r2SCAN+U+rVV10 run on Cs2RbTiBr6 (space group Pmmn) finished: 5p orbital population per Cs atom (occupied states) = 6.0, VBM-referenced center of mass of the occupied Cs 5p partial DOS = -7.85 eV, 4p orbital population per Rb atom (occupied states) = 6.0, VBM-referenced center of mass of the occupied Rb 4p partial DOS = -10.29 eV, 3d orbital population per Ti atom (occupied states) = 2.4, VBM-referenced center of mass of the occupied Ti 3d partial DOS = -2.19 eV
r²SCAN run on Li2CuF6 (space group Pnnm) finished: 3d orbital population per Cu atom (occupied states) = 8.6, VBM-referenced center of mass of the occupied Cu 3d partial DOS = -4.21 eV, 2p orbital population per F atom (occupied states) = 5.6, VBM-referenced center of mass of the occupied F 2p partial DOS = -2.06 eV